Simulation summary

Crystal  System  Theory  Remark  E_TS − E_IS, with the adsorbed state as initial state (IS) [eV]  Apparent activation energy relative to the separated reactants [eV]
amorphous SiO2 with 4.1 OH per nm²  reaction OH* + CF3C2H4SH → C3H4F3S* + H2O, 1.45 nm² cell  rev-vdW-DF2//r²SCAN+rVV10  r2SCAN+rVV10 missed its lab check on barriers; an unconfirmed saddle; one patch of a glass that a learned potential made; the slab has a lower form  1.39  0.71